| compound | space group | system | theory | remark | result |
|---|---|---|---|---|---|
| CoYF6 | #148 | on the lattice of InCoF6 | HLE17 | - | highest spin moment of any atom 3.132 Bohr magnetons |
| MgAu2ZnSn | P3m1 | - | PBEsol | without LO-TO splitting | highest-frequency Γ mode without LO–TO splitting 253 1/cm |
| InPd3 | #59 | - | AM05 | - | theoretical VBM–CBM gap 0.00 eV |
| Pt2Se3Te | #156 | at 0.5 GPa | rVV10 | without LO-TO splitting | highest-frequency Γ mode without LO–TO splitting 201 1/cm |
| Fr2LuAgBr6 | Fm-3m | +1.5% uniaxial strain along [110], other dimensions held | PBEsol | - | total (electronic + ionic) dielectric constant 11.1 |
| CO2 | #136 | at 2 GPa | LDA | - | softest optical mode frequency at q = 0 (negative if unstable) 156.9 1/cm |
| Sn2SrBr5Cl | #8 | - | r2SCAN | without LO-TO splitting | highest-frequency Γ mode without LO–TO splitting 173 1/cm |
| BaPd2Sn | R-3m | on the lattice of BaRh2Sn | HSE06 | - | theoretical VBM–CBM gap 0.00 eV |
| ZnCd3Se2Te2 | #160 | - | LDA | - | atomic volume 28.9 Å³/atom |
| InAg3Cu | #8 | - | PET-OMAD-S (machine-learned potential) | - | bulk modulus K 106 GPa |
| MgBa2Se2Cl2 | #139 | - | r2SCAN | - | density 4.088 g/cc; mean nearest-neighbour (NN) spacing 2.811 Å; lattice parameter a 5.188 Å; lattice constant c 15.93 Å; average distance from the Se site to its 2 nearest neighbors 2.594 Å |
| BiMgPbH | #129 | on the lattice of BaMgBiH | PBEsol | without LO-TO splitting | highest-frequency Γ mode without LO–TO splitting 562 1/cm |
| AlBP2 | R3m | -1% uniaxial strain along [0001] | LDA | - | strain energy 1.381 meV per atom; applied uniaxial stress (σ > 0 for tension) -2.763 GPa |
| LiCsSe | #129 | - | HSE06 | - | theoretical Eg^dir 3.376 eV |
| Au2NbZr5 | #115 | - | HSE06 | - | theoretical VBM–CBM gap 0.00 eV |
| IrSrGe2 | #166 | +1.5% biaxial strain in the (0001) plane | PET-OMAD-S (machine-learned potential) | - | strain energy 6.495 meV per atom; mean in-plane stress σ∥ (positive = tensile) 3.352 GPa |
| Ga3AlSbAs3 | Pm | - | LDA | - | atomic volume 23.8 Å³/atom |
| YLa2F3Br6 | #12 | - | rev-vdW-DF2 | - | ΔEf -2.87 eV atom⁻¹ |
| Ga2Ag2GeO6 | #12 | at 3 GPa | PET-OMAD-S (machine-learned potential) | - | softest optical mode frequency at q = 0 (negative if unstable) 65.20 1/cm |
| TaWTiC3 | #156 | - | r²SCAN+SOC | - | near-Fermi-level density of states (DOS, window half-width ≈ 0.2 eV) 0.350 states/eV per atom |
| Zn3BeS3Se | #160 | - | PET-OMat-S+D3(BJ) (machine-learned potential) | - | single-crystal elastic constant C44 33.30 GPa; ν_VRH 0.291; longitudinal sound velocity vl (polycrystalline) 5.484 km s⁻¹; speed of sound (shear waves, polycrystal) 2.976 km s⁻¹; θD^el 372.5 K |
| SrSb2SnO6 | #146 | +1.5% uniaxial strain along [0001] | PET-OMAD-S+D3(BJ) (machine-learned potential) | doubtful: it relaxed to a cell whose proportions differ from the given one's by over 8% | atomic volume 14.9 Å³/atom |
| Ir2Li | #227 | - | PBEsol | - | atomic volume 15.7 Å³/atom |
| Fr2SbIBr4 | #107 | - | HSE06 | doubtful | CBM effective mass 1.68 m0 |